MnFe₂Al (P4/mmm); DFT (r2SCAN) (remark: doubtful); stiffness matrix element C44: 95.80 GPa; orbital moment of the most magnetic element: 0.008 μB; VRH Poisson's ratio: 0.363
La₂Ni₂SnSiAs₂ (P4mm); PET-OMat-S (machine-learned potential); stiffness matrix element C44: 24.77 GPa; VRH Poisson's ratio: 0.293; polycrystalline P-wave velocity: 4.254 km/s; v_t (polycrystal): 2.301 km/s; Debye temperature derived from elastic moduli: 274.6 K
WMn₂Ni (P4/mmm); MACE-MPA-0 (machine-learned potential); stiffness matrix element C44: 131.3 GPa; VRH Poisson's ratio: 0.290; polycrystalline P-wave velocity: 5.210 km/s; v_t (polycrystal): 2.831 km/s; Debye temperature derived from elastic moduli: 407.4 K
BeHg₅S₄Te₂ (P3m1); PET-MAD-S 1.6 (machine-learned potential); stiffness matrix element C44: 12.70 GPa; VRH Poisson's ratio: 0.363; polycrystalline P-wave velocity: 3.150 km/s; v_t (polycrystal): 1.459 km/s; Debye temperature derived from elastic moduli: 163.3 K